Calculated properties

Calculations on CdAl₄As₄Se (R3m, rhombohedral) with r2SCAN yield a density of 4.17 g/cm³, an energy above competing phases of 11 meV/atom and a cohesive energy of 3.59 eV/atom. Calculations on TlBi3O4Cl2 (P4/mmm) with HSE06 yield a calculated band gap of 1.99 eV.